Simulation summary

Crystal  System  Method  Remark  Standard free energy change ΔG° at 25 °C [kJ mol⁻¹]
aqueous conversion of [Ca(C3H3O4)(H2O)6]⁺ (dodecahedral, singlet, ligand bound by 2 carboxyl O, protonated at carboxyl O) to [Ca(C3H3O4)(H2O)5]⁺ (pentagonal bipyramidal, singlet, ligand bound by 2 carboxyl O, protonated at carboxyl O)  balanced by liquid water; ligand, in any protonation state: malonate  PBE0-D3(BJ)/SMD//B3LYP-D4 with no outer waters  not checked against measurements  9.3
the aqueous conversion of [Zr(C7H5O2)(OH)3(H2O)2] (distorted octahedral, singlet, ligand bound by 1 carboxyl O) to [Zr(C7H5O2)(OH)3(H2O)3] (capped octahedral, singlet, ligand bound by 1 carboxyl O)  balanced by liquid water; ligand, in any protonation state: benzoate  LC-ωPBE-D3(BJ)/SMD//B3LYP-D4 with no outer waters  not checked against measurements  38.8
aqueous conversion of [Ce(C2H4NO2)(H2O)6]²⁺ (dodecahedral, doublet, ligand bound by 1 O on N and 1 carbonyl O, protonated at amide N) to [Ce(C2H4NO2)(H2O)8]²⁺ (tricapped trigonal prismatic, doublet, ligand bound by 1 carbonyl O, protonated at amide N)  balanced by liquid water; ligand, in any protonation state: acetohydroxamate  ωB97M-V/SMD//B3LYP-D4 with no outer waters  not checked against measurements  26.1
aqueous conversion of [Ce(C8H4O4)(H2O)8]⁺ (tricapped trigonal prismatic, doublet, ligand bound by 1 carboxyl O) to [Ce(C8H4O4)(H2O)6]⁺ (square antiprismatic, doublet, ligand bound by 2 carboxyl O)  balanced by liquid water; ligand, in any protonation state: phthalate  r2SCAN-D4/SMD//B3LYP-D4 with no outer waters  not checked against measurements; Ce's f orbital was held fixed, which can move it by several kJ/mol  -7.4
aqueous conversion of [Zr(C5H8NO4)(OH)3(H2O)] (distorted octahedral, singlet, ligand bound by 2 carboxyl O, protonated at amine N) to [Zr(C5H7NO4)(OH)2(H2O)2] (pentagonal bipyramidal, singlet, ligand bound by 1 amine N and 2 carboxyl O)  balanced by liquid water; ligand, in any protonation state: L-glutamate  ωB97M-V/SMD//B3LYP-D4 with no outer waters  not checked against measurements  5.3
aqueous conversion of [Mn(C2H5O7P2)(OH)(H2O)3]⁻ (octahedral, quintet, ligand bound by 2 phosphoryl O, protonated at alcohol O and phosphoryl O) to [Mn(C2H6O7P2)(OH)2(H2O)2]⁻ (octahedral, quintet, ligand bound by 2 phosphoryl O, protonated at alcohol O and phosphoryl O ×2)  balanced by liquid water; ligand, in any protonation state: 1-hydroxyethane-1,1-diphosphonate  LC-ωPBE-D3(BJ)/SMD//B3LYP-D4 with no outer waters  not checked against measurements  -3.4
aqueous conversion of [VCl2(OH)2(H2O)2]⁻ (octahedral, triplet) to [VCl2(OH)2]⁻ (tetrahedral, triplet)  balanced by liquid water  r2SCAN-D4/SMD//B3LYP-D4 with no outer waters  not checked against measurements  12.6
aqueous conversion of [Fe(CN)2(H2O)4]⁺ (octahedral, doublet, ligand bound by 2 C) to [Fe(CN)2(H2O)4]⁺ (octahedral, sextet, ligand bound by 2 C)  ligand, in any protonation state: cyanide  ωB97M-V/SMD//B3LYP-D4 with no outer waters  not checked against measurements  -9.0
aqueous conversion of [TiO(C2H3NO2)(OH)2]²⁻ (distorted square pyramidal, singlet, ligand bound by 1 O on N and 1 carbonyl O) to [TiO(C2H4NO2)(OH)3]²⁻ (octahedral, singlet, ligand bound by 1 O on N and 1 carbonyl O, protonated at amide N)  balanced by liquid water; ligand, in any protonation state: acetohydroxamate  PBE0-D3(BJ)/SMD//B3LYP-D4 with no outer waters  not checked against measurements  28.5
the aqueous conversion of [Hf(C5H9NO2)(OH)4(H2O)] (octahedral, singlet, ligand bound by 1 carboxyl O, protonated at amine N) to [Hf(C5H8NO2)(OH)3(H2O)] (octahedral, singlet, ligand bound by 1 amine N and 1 carboxyl O)  balanced by liquid water; ligand, in any protonation state: L-prolinate  PBE0-D3(BJ)/SMD//B3LYP-D4 with no outer waters  not checked against measurements  -12.5
the aqueous conversion of [La(C4H3O6)(H2O)6] (tricapped trigonal prismatic, singlet, ligand bound by 1 alcohol O, 1 alcohol OH and 1 carboxyl O, protonated at coordinated alcohol O) to [La(C4H3O6)(H2O)5] (dodecahedral, singlet, ligand bound by 1 alcohol O, 1 alcohol OH and 1 carboxyl O, protonated at coordinated alcohol O)  balanced by liquid water; ligand, in any protonation state: L-tartrate  LC-ωPBE-D3(BJ)/SMD//B3LYP-D4 with no outer waters  not checked against measurements  -7.4
aqueous conversion of [Ag(C10H12N2O8)(H2O)]³⁻ (roughly trigonal bipyramidal, singlet, ligand bound by 2 amine N and 2 carboxyl O) to [Ag(C10H12N2O8)]³⁻ (trigonal prismatic, singlet, ligand bound by 2 amine N and 4 carboxyl O)  balanced by liquid water; ligand, in any protonation state: ethylenediaminetetraacetate  PBE0-D3(BJ)/SMD//B3LYP-D4 with no outer waters  not checked against measurements  -3.5
aqueous conversion of [Pb(H2PO4)2(H2O)3] (roughly square pyramidal, singlet, ligand bound by 2 phosphoryl O, protonated at phosphoryl O ×4) to [Pb(H2PO4)2(H2O)] (trigonal pyramidal, singlet, ligand bound by 2 phosphoryl O, protonated at phosphoryl O ×4)  balanced by liquid water; ligand, in any protonation state: phosphate  LC-ωPBE-D3(BJ)/SMD//B3LYP-D4 with no outer waters  not checked against measurements  -13.1
aqueous conversion of [Ru(C5H7O2)(OH)3(H2O)] (octahedral, triplet, ligand bound by 2 carbonyl O) to [Ru(C5H7O2)(OH)3(H2O)] (octahedral, singlet, ligand bound by 2 carbonyl O)  ligand, in any protonation state: acetylacetonate  LC-ωPBE-D3(BJ)/SMD//B3LYP-D4 with no outer waters  not checked against measurements  36.0
aqueous conversion of [Ti(C6H4O2)(OH)(H2O)4]⁺ (pentagonal bipyramidal, singlet, ligand bound by 2 phenolic O) to [Ti(C6H5O2)(OH)2(H2O)3]⁺ (octahedral, singlet, ligand bound by 1 phenolic O, protonated at phenolic O)  balanced by liquid water; ligand, in any protonation state: catecholate  PBE0-D3(BJ)/SMD//B3LYP-D4 with no outer waters  not checked against measurements  -12.7
aqueous conversion of [MoO(C6H4O2)(C6H5O2)2] (distorted octahedral, singlet, ligand bound by 4 phenolic O and 1 phenolic OH, protonated at coordinated phenolic O and phenolic O) to [MoO(C6H4O2)(C6H5O2)(C6H6O2)(OH)] (octahedral, singlet, ligand bound by 3 phenolic O and 1 phenolic OH, protonated at coordinated phenolic O and phenolic O ×2)  balanced by liquid water; ligand, in any protonation state: catecholate  ωB97M-V/SMD//B3LYP-D4 with no outer waters  not checked against measurements  16.7